Calculated properties

We ran SevenNet-l3i5+D3(BJ) (machine-learned potential) on Rb3Li2I5 [Immm] and found that its shear modulus (VRH average) is 7.29 GPa, its aggregate Young's modulus Y (VRH) is 18.93 GPa, its Hill-averaged Poisson ratio is 0.298, its longitudinal sound velocity v_l (polycrystalline) is 2.503 km/s, its shear sound speed (polycrystalline) is 1.342 km/s and its Debye temperature (elastic) is 133.8 K. We ran MACE-MPA-0 (machine-learned potential) on CaCo2O6 [P-31m] (remark: doubtful: it relaxed to a cell whose proportions differ from the given one's by over 8%) and found that its shear modulus (VRH average) is 36.72 GPa, its aggregate Young's modulus Y (VRH) is 98.13 GPa, its second-order elastic constant C11 is 172.7 GPa, its second-order elastic constant C12 is 95.52 GPa, its second-order elastic constant C13 is 61.60 GPa and its second-order elastic constant C33 is 133.9 GPa. When In3GaN3Sb [Pm] is calculated with PET-MAD-S 1.6 (machine-learned potential), the shear modulus (VRH average) is 25.09 GPa, the aggregate Young's modulus Y (VRH) is 66.96 GPa, the Hill-averaged Poisson ratio is 0.335, the longitudinal sound velocity v_l (polycrystalline) is 3.978 km/s, the shear sound speed (polycrystalline) is 1.984 km/s and the Debye temperature (elastic) is 249.1 K. We ran PET-OMAD-S (machine-learned potential) on Pt3In2Cu [P-3m1] and found that its shear modulus (VRH average) is 36.87 GPa, its aggregate Young's modulus Y (VRH) is 102.8 GPa, its second-order elastic constant C11 is 183.8 GPa, its second-order elastic constant C12 is 131.3 GPa, its second-order elastic constant C13 is 145.7 GPa and its second-order elastic constant C33 is 284.2 GPa. We ran GGA-PBEsol on Ag2HgGeTe2Se2 [C2] and found that its shear modulus (VRH average) is 13.78 GPa, its aggregate Young's modulus Y (VRH) is 37.38 GPa, its highest phonon frequency at q = 0 for the cell used in the calculation is 249.5 1/cm, its Hill-averaged Poisson ratio is 0.356, its longitudinal sound velocity v_l (polycrystalline) is 3.050 km/s and its shear sound speed (polycrystalline) is 1.443 km/s. We ran r²SCAN on α-magnesium sulfate (at 5 GPa) and found that its shear modulus (VRH average) is 67.78 GPa, its aggregate Young's modulus Y (VRH) is 167.2 GPa, its Hill-averaged Poisson ratio is 0.233, its longitudinal sound velocity v_l (polycrystalline) is 7.756 km/s and its shear sound speed (polycrystalline) is 4.574 km/s. When Ta2NbMo3 intermetallic [P4/mmm] is calculated with PET-OMat-S (machine-learned potential), the shear modulus (VRH average) is 58.17 GPa, the aggregate Young's modulus Y (VRH) is 160.3 GPa, the second-order elastic constant C11 is 343.8 GPa, the second-order elastic constant C12 is 155.3 GPa, the second-order elastic constant C13 is 155.5 GPa and the second-order elastic constant C33 is 345.1 GPa. When FrCdCl3 (francium cadmium chloride) [Pm-3m] is calculated with PET-MAD-S 1.6+D3(BJ) (machine-learned potential), the shear modulus (VRH average) is 19.10 GPa, the aggregate Young's modulus Y (VRH) is 49.38 GPa, the second-order elastic constant C11 is 72.90 GPa, the second-order elastic constant C12 is 23.08 GPa, the second-order elastic constant C44 is 15.98 GPa and the Hill-averaged Poisson ratio is 0.293.